{"formula": "a parallel bilayer of InSe midway between AbbA BccB and AbbA CaaC stacking", "case": "at -4% biaxial strain, sites lettered from the bottom, anions in capitals", "xc": "rev-vdW-DF2", "remark": "not checked against measurements; sensitive to the choice of valence shells", "total energy relative to the AbbA BccB-stacked bilayer [meV per unit cell]": 15.27, "d_int (distance between the layers' facing atomic planes) [angstrom]": 3.206}